Simulation summary

[DFT-r2SCAN] CuAuAs₂O₂Se₂ (P-4m2, tetragonal): density of states within about 0.2 eV of the Fermi energy = 0.109 states/eV per atom